Calculated properties

At the SCAN level, PtMo (P21/m, #11) (remark: doubtful: it includes the strain energy of another functional's geometry) shows a formation enthalpy of -0.27 eV atom⁻¹. At the r2SCAN level, Zn3Ca2Sr (P4/mmm, #123) shows a formation enthalpy of -0.20 eV atom⁻¹. According to LDA, TaAg3SSe3 (R3m, #160) (remark: doubtful: it includes the strain energy of another functional's geometry) has a formation enthalpy of -0.36 eV atom⁻¹. At the HSE06 level, Y4Te3 (R-3m, #166) shows a formation enthalpy of -1.30 eV atom⁻¹.